DFT results

AgMnBi (P4/nmm)
functional: DFT-r2SCAN
magnetization M: 0.00 μB per atom

Fe6GaTl (P4/mmm)
functional: DFT-PBEsol
magnetization M: 1.75 μB per atom